non-polar orthorhombic (Pbcn) HfO2 with S on 3.12% of the anion sites, unstrained Hf32O62S2 supercell by r²SCAN+rVV10 => volume per cation 36.97 Å^3